First-principles data

Calculations on Ba$_5$Sr (Cmmm) with r²SCAN yield an electronic DOS at the Fermi energy of 0.97 per eV per atom.